Calculated properties

When the vacancy–F complex (v(Ge)–F(i)) in diamond-cubic Ge (Fd-3m, No. 227) (at the measured lattice, charge -1, C1 but nearly Cs symmetry) is calculated with DFT-PBEsol (remark: the ground state's spin is unsure; another spin is lower in r2SCAN), the F–Ge bond length at the defect (64-site supercell, single k-point) is 1.821 Å.